Simulation summary

formula  space group  system  functional  inter-chain binding energy per unit length from HSE06+MBD-FI [meV/Å]
ZrCl4  P2/c  scheme: MBD-FI, parts: chains  HSE06+MBD-FI  93